We ran SevenNet-l3i5 (machine-learned potential) on NbMo2 (Cmcm, No. 63) (pressurized to 4 GPa) and found that its volume per atom is 16.3 Å3/atom.

When HfZr2GeO8 (Cmm2, No. 35) (in the HfTi2GeO8 lattice) is calculated with DFT-PBEsol, the lowest ω_opt(Γ) (< 0 if imaginary) is -122.2 cm-1, the mean clamped-ion dielectric constant is 4.890 and the long-wavelength index of refraction (isotropic average) is 2.211.

We ran WC on AgTl2AlF6 (Fm-3m, No. 225) and found that its ΔH_f is -2.28 eV per atom.

We ran DFT-r2SCAN on Ni3AgN (Pm-3m, No. 221) (+1.5% (001) biaxial strain) (remark: without LO-TO splitting) and found that its highest optical phonon frequency at Γ is 580 cm-1.